## orthorhombic Ag1 Ta2 (Fmmm, orthorhombic), on the lattice of Ta2Zn
DFT (PBEsol) results
avg. NN distance r_NN: 2.781 Å
avg. NN distance at the Ag site (12 neighbors): 2.882 Å

## tetragonal Cu4 Fe3 Ni1 (P-4m2, tetragonal)
SevenNet-l3i5 (machine-learned potential) results
isotropic shear modulus μ (Hill approximation): 48.59 GPa
E_VRH: 131.5 GPa
elastic constant C11: 180.7 GPa
elastic constant C12: 113.4 GPa
elastic constant C13: 147.1 GPa
elastic constant C33: 184.2 GPa

## tetragonal Ca2 O4 Zr1 (I4/mmm, tetragonal)
vdW-DF results
remark: doubtful
effective mass of electrons: 0.57 mₑ

## tetragonal Au1 Hf8 Ru3 (P4/mmm, tetragonal)
DFT (r2SCAN) results
mass density: 14.09 g/cc
avg. NN distance r_NN: 2.840 Å
lattice parameter a: 3.237 Å
cell length c: 21.69 Å
avg. NN distance at the Au site (8 neighbors): 2.977 Å

## Li3CeSb2 (P-3m1), +3.6% shear strain between [11-20] and [1-100]
DFT (PBEsol) results
magnetic moment: 0.16 μB per atom

## Cr8Ta (I4/mmm)
MACE-MPA-0 (machine-learned potential) results
elastic constant C44: 86.21 GPa
isotropic Poisson ratio (VRH): 0.294
polycrystalline P-wave velocity: 6.521 km/s
polycrystalline transverse sound velocity: 3.523 km/s
Debye temperature (elastic): 502.6 K

## hexagonal B1 In1 N2 (P-6m2, hexagonal)
RPA@r2SCAN results
ΔH_f: 1.23 eV per atom

## tetragonal Ag1 Mo4 (I4/m, tetragonal)
BEEF-vdW results
volume per atom: 16.4 A^3/atom